First-principles data

According to optB88-vdW, the (110) surface plane of MoNb₂Ti (#225) (film thickness 6.8 Å) has a calculated energy band gap of 0.0 eV.
At the vdW-DF level, the (110) surface plane of GaCo₂Ir (#216) (film thickness 6.2 Å) shows a calculated energy band gap of 0.0 eV.